Simulation summary

r2SCAN run on monoclinic ordered Ga0.125Al0.875N in Cm, monoclinic, Sr substituting for Al, an ordered alloy, on the 2a site with 4 N neighbours at a mean 1.90 Å finished: shortest Sr–N separation, defect charge 0 = 2.28 Å, Sr off-site displacement, q = 0 = 0.17 Å, shortest Sr–N separation, defect charge -1 = 2.31 Å, Sr off-site displacement, q = -1 = 0.01 Å